Formula	System	Method	Result
gaseous TiCp(OH)3	-	PBE0-D3(BJ)	total dipole moment 1.89 D; HOMO level -7.24 eV; calculated ΔE_HOMO-LUMO 6.22 eV; zero-point correction 326.1 kJ/mol; S°(298 K) 422 J/(mol K); harmonic wavenumber of the strongest infrared band 3966 cm-1
gaseous TaCl(OiPr)4	-	PBE0-D3(BJ)	total dipole moment 1.53 D; HOMO level -7.86 eV; calculated ΔE_HOMO-LUMO 7.11 eV; zero-point correction 1034.5 kJ/mol; S°(298 K) 745 J/(mol K); harmonic wavenumber of the strongest infrared band 1040 cm-1
gaseous [CaI2]2	-	PBE0-D3(BJ)	total dipole moment 10.94 D; HOMO level -6.65 eV; calculated ΔE_HOMO-LUMO 4.28 eV; zero-point correction 8.7 kJ/mol; S°(298 K) 479 J/(mol K); harmonic wavenumber of the strongest infrared band 209 cm-1
He–Ne pair (neutral atoms, isolated)	lowest electronic state found, positive if the Ne end is positive	scalar-relativistic r²SCAN	dipole moment at a separation of 0.6 Å 3.27 D; dipole moment at a separation of 0.7 Å 3.01 D; dipole moment at a separation of 0.8 Å 2.33 D; dipole moment at a separation of 0.9 Å 1.50 D; dipole moment at a separation of 1 Å 0.91 D; dipole moment at a separation of 1.1 Å 0.56 D
Mg–Au pair (neutral atoms, isolated)	lowest electronic state found, positive if the Au end is positive	scalar-relativistic r²SCAN	dipole moment at a separation of 2 Å -1.08 D; dipole moment at a separation of 2.2 Å -1.52 D
Be–Xe pair (neutral atoms, isolated)	lowest electronic state found, positive if the Xe end is positive	scalar-relativistic r²SCAN	dipole moment at a separation of 2.6 Å 3.08 D; dipole moment at a separation of 2.8 Å 2.27 D; dipole moment at a separation of 3 Å 1.63 D; dipole moment at a separation of 3.25 Å 1.03 D; dipole moment at a separation of 3.5 Å 0.63 D; dipole moment at a separation of 3.75 Å 0.37 D
gaseous Ga(allyl)	name: (allyl)gallium	ωB97M-V without VV10//ωB97X-D3(BJ)	permanent electric dipole moment 0.40 D
gaseous CF3CO	name: trifluoroacetyl radical	ωB97M-V without VV10//ωB97X-D3(BJ)	permanent electric dipole moment 0.38 D
gaseous Ga(NH2NH)(CH3)2	-	ωB97X-D3(BJ)	magnitude of the dipole moment 1.37 D
gaseous Ga(NMe2)	name: (dimethylamido)gallium	ωB97M-V without VV10//ωB97X-D3(BJ)	permanent electric dipole moment 0.54 D
Sb–Ba pair (neutral atoms, isolated)	lowest electronic state found, positive if the Ba end is positive	scalar-relativistic r²SCAN	dipole moment at a separation of 0.35 Å 1.13 D; dipole moment at a separation of 0.4 Å 1.12 D; dipole moment at a separation of 0.45 Å 0.69 D; dipole moment at a separation of 0.5 Å -0.32 D; dipole moment at a separation of 0.6 Å 1.49 D; dipole moment at a separation of 0.7 Å 0.08 D
gaseous Pd(C9H5F5NO)2 (C9H5F5NO has SMILES [O-]C(=Cc1ccccn1)C(F)(F)C(F)(F)F)	from the crystal with space group P21/c, 2 formula units per primitive cell	rev-vdW-DF2	dipole moment magnitude 1.28 D; ⟨Pd–O⟩ 1.990 angstrom; ⟨Pd–N⟩ 2.054 angstrom